| Compound | System | Method | Remark | Isotropic hyperfine interaction with the indium-115 nucleus [MHz] | ¹¹⁵In HFCC (smallest-magnitude principal component) [MHz] | ¹¹⁵In A-tensor principal value (middle by absolute value) [MHz] | Largest-magnitude eigenvalue of the In-115 hyperfine matrix [MHz] |
|---|---|---|---|---|---|---|---|
| amorphous InGaZnO4 | In atom (neighbours O at 2.05, 2.08, 2.09, 2.11 and 2.30 Å; nearest metal Zn at 3.06 Å; 4.64 Å from the defect) at an O vacancy (charge +1; the missing O was bonded to 2 In, 1 Ga and 1 Zn; nearest metals In at 1.8 Å, In at 2.1 Å, Ga at 2.1 Å, Zn at 2.7 Å and In at 3.1 Å) | LAK on r²SCAN geometries | not checked against measurements; a learned potential made the glass; the isotropic part lacks core polarization | 148 | 140 | 141 | 163 |